Simulation summary

| Crystal | Case | Theory | Remark | ¹¹⁵In quadrupolar coupling constant C_Q [MHz] |
|---|---|---|---|---|
| InGaZnO₄ in the amorphous state | In atom (bonded to 5 O; 3.35 Å from the defect) at an O vacancy holding one H (charge +1; as H on metal; the missing O was bonded to 1 Ga and 3 Zn; nearest metals Zn at 1.8 Å, Zn at 1.9 Å, Zn at 2.6 Å, Ga at 3.0 Å and In at 3.4 Å) | HSE06 on r2SCAN geometries | such values missed their lab check, which had only other elements; a learned potential made the glass; the sign means little, as η is near 1 | -98 |